Computed values

r²SCAN on HSE06 geometries run on m-zirconia, pair made of Sc incorporated on the Zr sublattice and a H interstitial (Sc(Zr)–Hᵢ), charge +1, spin 1/2, about C1 symmetry (remark: a lower, rearranged state exists) finished: N↑ − N↓ summed over all H atoms = 0.00 electrons, N↑ − N↓ summed over all O atoms = 1.05 electrons, N↑ − N↓ summed over all Sc atoms = -0.01 electrons, N↑ − N↓ summed over all Zr atoms = -0.04 electrons
DD-PBE0 on HSE06 geometries run on zircon (ZrSiO₄), pair made of a H interstitial and a H interstitial (Hᵢ–Hᵢ), charge -1, spin 1/2, about C1 symmetry (remark: this charge is never the stable one) finished: N↑ − N↓ summed over all H atoms = 0.10 electrons, N↑ − N↓ summed over all O atoms = 0.17 electrons, N↑ − N↓ summed over all Si atoms = 0.02 electrons, N↑ − N↓ summed over all Zr atoms = 0.71 electrons
PBEsol on HSE06 geometries run on cubic yttrium oxide (#206), pair made of N incorporated on the O sublattice and a H interstitial (N(O)–Hᵢ), charge -1, spin 1/2, about C1 symmetry (remark: this charge is never the stable one) finished: N↑ − N↓ summed over all H atoms = 0.00 electrons, N↑ − N↓ summed over all N atoms = 0.01 electrons, N↑ − N↓ summed over all O atoms = 0.39 electrons, N↑ − N↓ summed over all Y atoms = 0.60 electrons
PBEsol on HSE06 geometries run on hexagonal La2O3 (P-3m1), Y on La's site next to interstitial H, charge 0, spin 1/2, about Cs symmetry (remark: this charge is never the stable one) finished: N↑ − N↓ summed over all H atoms = 0.54 electrons, N↑ − N↓ summed over all La atoms = 0.03 electrons, N↑ − N↓ summed over all O atoms = 0.43 electrons, N↑ − N↓ summed over all Y atoms = 0.00 electrons